Calculations on the gas-phase electron-impact dissociative ionization Ir(O2CH)2 + e⁻ → O2CH⁺ (rearranged) + Ir(O2CH) + 2e⁻ with PBE0-D3(BJ)//ωB97X-D3(BJ) (remark: not checked against measurements; a ground state's spin is unsure) yield a thermochemical threshold energy at 0 K of 12.58 eV.